Q: What does hybrid DFT (HSE06) give for Pb2SrS3 in Immm?
A: The calculated band gap is 2.0 eV.

Q: What does PET-OMAD-S (machine-learned potential) give for Pb5SnS2Te4 in Pm ((100)-plane biaxial strain: -3.6%)?
A: The energy difference ΔE with respect to the unstrained lattice is 14.18 meV/atom and the mean biaxial stress (tension positive) is -2.188 GPa.